DFT results

- ordered Sn0.3Si0.7 [#160], +1.5% (0001) biaxial strain: DFT (PBEsol) volume 24.6 Å³ per atom
- AlInN2 [P-6m2]: B3PW91 calculated smallest direct gap 1.371 eV; vs experiment: Al0.5In0.5N (alloy, wurtzite, P63mc): optical gap 2.56 eV (film, sputtered on sapphire, degenerate n-type 10^20-10^21 cm-3, Burstein-Moss shifted)
- ordered In0.5Ga0.5N [#156]: DFT (PBEsol) volume 13.4 Å³ per atom
- GaAl2B2As5 [#44], uniaxial [100] strain of -3%: DFT (r2SCAN) (remark: without LO-TO splitting) highest zone-center phonon 628 cm⁻¹
- Be9Hf6Ni8Ga6 [#225]: DFT (PBE) largest spin moment on one atom 0.000 μB
- Pd2Pt3 [#166]: EAM (force field) lowest optical phonon at the zone centre (negative if imaginary) 43.15 cm⁻¹
- Sb2TiAlO6 [#25], at a pressure of 5 GPa: DFT (PBEsol) magnetic moment 0.07 μB per atom
- Y4Mn13B4 [#65]: DFT (PBE) lattice constant a 12.54 Å, lattice constant b 12.87 Å, lattice constant c 3.939 Å